an O vacancy near the interface of amorphous Al2O3 on bixbyite In2O3(001), 4.8 Å into the bixbyite In2O3 from interface 2, at a site bonded to 4 In by DFT-HSE06 (remark: one site in one model; not converged with the cell's size; this method missed its lab check) => vertical level above valence band of bixbyite In2O3 (charge +2 to +1) 2.99 eV, reorganisation energy released in charge state +1 after vertical charge transition from +2 0.55 eV, vertical level above valence band of bixbyite In2O3 (charge +1 to +2) 1.56 eV, reorganisation energy released in charge state +2 after vertical charge transition from +1 0.88 eV, offset ΔQ of the potential energy minima in the configuration coordinate diagram, +2/+1 3.6 amu^½ Å